* K₄SiCN₄ (space group C2/m): r²SCAN+D4 (remark: doubtful: it includes the strain energy of another functional's geometry) energy of mixing from K2CN2 and K2SiN2 in the C2/m structure 27.27 meV/atom